Ag1 Mo1 Zr2 (space group P4/mmm, tetragonal) | DFT-r2SCAN | e-ph resistivity at 300 K (I ∥ ab) 33.66 μΩ-cm | ρph(300 K) along c 23.36 μΩ-cm | e-ph coupling constant 0.647 | 300 K electron mean free path 4.255 nm